Within DFT-r2SCAN, an isolated 0.71 nm thick (111) slab of Ag [Fm3̄m, #225] (thickness: 3 atomic layers, adsorbate: F (ordered, top side only), coverage: 6.9 atoms/nm²) is found to have a height of F above the film's highest atom of 1.43 Å and a shortest distance from adsorbed F to Ag of 2.19 Å.